First-principles data

## RbNiInCl6 (P312)
r²SCAN+U+rVV10 results
hole eff. mass (ab plane): 5.1 m_e
mh* (∥ c): 49 m_e

## InNaK2I4 (#10)
r²SCAN+rVV10 results
mh* (4° from c*): 0.80 m_e
effective hole mass parallel to b: 3.5 m_e
hole effective mass at 4 degrees from the crystallographic a direction: 5.1 m_e

## In3LiAs2Se2 (#115)
r²SCAN+rVV10 results
hole eff. mass (ab plane): 0.47 m_e
mh* (∥ c): 1.0 m_e

## SrGe4O9 (#150)
DFT (r2SCAN) results
mh* (∥ c): 2.6 m_e

## PtRb4P2 (#166)
r²SCAN+rVV10 results
hole eff. mass (ab plane): 3.7 m_e
mh* (∥ c): 10 m_e

## UAg2Cs3Br9 (#164)
r²SCAN+U results
hole eff. mass (ab plane): 2.2 m_e
mh* (∥ c): 5.7 m_e

## ordered Rb0.5K0.5ZnAs0.5P0.5 (#156)
r²SCAN+rVV10 results
hole eff. mass (ab plane): 0.29 m_e

## CuAg2Br4 (#121)
r²SCAN+rVV10 results
hole eff. mass (ab plane): 1.1 m_e
mh* (∥ c): 1.2 m_e

## InLa2O2 (#139)
DFT (r2SCAN) results
hole eff. mass (ab plane): 0.16 m_e
mh* (∥ c): 2.3 m_e

## C22H24N6O12Zn2 (P-1)
r²SCAN+rVV10 results
effective hole mass at 9 degrees from the direction perpendicular to the a–c plane: 19 m_e
mh* (7° from c*): 42 m_e

## Al2CdTe2Se2 (#1)
r²SCAN+rVV10 results
hole effective mass at 19° from [1−11]: 0.46 m_e
hole effective mass at 16 degrees from the crystallographic a direction: 2.3 m_e
hole effective mass at 20° from [011]: 2.7 m_e

## Al2Se3 (#44)
r²SCAN+rVV10 results
mh* along a: 0.37 m_e
mh* (∥ c): 3.1 m_e
effective hole mass parallel to b: 3.4 m_e